Calculated properties

| formula | symmetry | system | functional | remark | result |
|---|---|---|---|---|---|
| orthorhombic tantalum(V) nitride | - | Sc$_{Ta}$, on the 4c site with 6 N neighbours at a mean 2.08 Å, with the pure elements as reservoirs | hybrid DFT (HSE06) | a hybrid suits this metal reservoir poorly; not checked against measurements | formation energy with Fermi level at valence band top (charge +3) -1.85 eV; formation energy with Fermi level at valence band top (charge +2) -1.08 eV |
| the aqueous conversion of [Sr(C2H7O7P2)(H2O)7]⁺ (capped square antiprismatic, singlet, ligand bound by 2 phosphoryl O, protonated at alcohol O and phosphoryl O ×3) to [Sr(C2H7O7P2)(H2O)6]⁺ (dodecahedral, singlet, ligand bound by 1 alcohol OH and 1 phosphoryl O, protonated at coordinated alcohol O and phosphoryl O ×3) | - | balanced by liquid water; ligand, in any protonation state: 1-hydroxyethane-1,1-diphosphonate | r2SCAN-D4/SMD//B3LYP-D4 with no outer waters | not checked against measurements | standard Gibbs energy change at 25 °C -13.8 kJ/mol |
| CoSi2 | Fm-3m | added Rh atom, having taken the site of one Co, which it pushed off | DFT (r2SCAN) | - | Bader charge of Rh -1.69 e; magnetic moment of Rh 0 μB; relaxation volume 9.5 Å³; shortest Rh-Si distance 2.41 Å; shortest Rh-Co distance 2.62 Å |
| gaseous Co(CO)2(NO)(py)⁺ | - | doublet, cation of: dicarbonyl(nitrosyl)(pyridine)cobalt | ωB97X-D3(BJ) | - | zero-point energy 3.106 eV |